Compound	System	Method	Remark	O 1s core-level binding energy shift relative to the O average in the defect-free film [eV]
low-density amorphous InGaZnO₄ (5.24 g/cm³)	O atom (neighbours Ga at 1.84 Å (which has 4 O), Zn at 1.85 Å (3 O), Zn at 1.90 Å (3 O); 2.82 Å from the defect) at an O vacancy (charge 0; the missing O was bonded to 1 In and 3 Zn; nearest metals Zn at 1.8 Å, In at 1.9 Å, Zn at 2.3 Å and Zn at 2.7 Å)	r²SCAN ΔSCF	not checked against measurements; a learned potential made the glass	0.40